At the optB86b-vdW level, a stack of two oppositely oriented PtSe₂ monolayers in the AbC CbA arrangement (under a vertical pressure of 1 GPa, sites lettered from the bottom, anions in capitals) (remark: not checked against measurements; sensitive to the choice of valence shells) shows an energy (enthalpy) relative to AbC AcB stacking of 195.88 meV per unit cell and an interlayer spacing between the facing atomic planes of 3.564 Å. At the LDA level, a stack of two oppositely oriented ZrSe₂ monolayers in the AbC CbA arrangement (under a vertical pressure of 1 GPa, sites lettered from the bottom, anions in capitals) (remark: not checked against measurements; rough, as the gap is nearly or fully closed) shows an energy (enthalpy) relative to AbC AcB stacking of 93.61 meV per unit cell and an interlayer spacing between the facing atomic planes of 3.287 Å. According to optB86b-vdW, an antiparallel SnSe₂ homobilayer with an interlayer registry midway between AbC AcB and AbC BaC (under a vertical pressure of 8 GPa, sites lettered from the bottom, anions in capitals) (remark: not checked against measurements; sensitive to the choice of valence shells) has an energy (enthalpy) relative to AbC AcB stacking of 100.03 meV per unit cell and an interlayer spacing between the facing atomic planes of 2.308 Å. According to optB86b-vdW, an antiparallel HfSe₂ homobilayer with an interlayer registry midway between AbC AcB and AbC BaC (under a vertical pressure of 8 GPa, sites lettered from the bottom, anions in capitals) (remark: not checked against measurements; sensitive to the choice of valence shells) has an energy (enthalpy) relative to AbC AcB stacking of 60.09 meV per unit cell and an interlayer spacing between the facing atomic planes of 2.649 Å. According to r2SCAN+rVV10, an antiparallel HfS₂ homobilayer with an interlayer registry midway between AbC AcB and AbC BaC (under a vertical pressure of 2 GPa, sites lettered from the bottom, anions in capitals) (remark: not checked against measurements) has an energy (enthalpy) relative to AbC AcB stacking of 22.85 meV per unit cell and an interlayer spacing between the facing atomic planes of 2.938 Å. According to rev-vdW-DF2, an antiparallel SnS₂ homobilayer with an interlayer registry midway between AbC AcB and AbC BaC (under a vertical pressure of 2 GPa, sites lettered from the bottom, anions in capitals) (remark: not checked against measurements; sensitive to the choice of valence shells) has an energy (enthalpy) relative to AbC AcB stacking of 39.38 meV per unit cell and an interlayer spacing between the facing atomic planes of 2.793 Å.